Formula  Case  Method  Remark  (d_7,8 − d_bulk)/d_bulk for cation planes numbered from the face with higher E_vac [%]
freestanding (100)-oriented tetragonal ZrO2 (P42/nmc) thin film with a thickness of 8 cation layers  indexed with a = 3.6 Å, b = 3.6 Å, c = 5.2 Å, (2×1) surface cell, unpassivated  r²SCAN+rVV10  this method missed its lab check; it may have no barrier to the lower form; only metastable  -16.2
freestanding (011)-oriented monoclinic Hf0.5Zr0.5O2 (P21/c) thin film with a thickness of 8 cation layers  Hf/Zr alternating plane by plane, coverage of 3 added O (as peroxide) per 38 Å² on each face  r²SCAN+rVV10  not checked against measurements  -3.4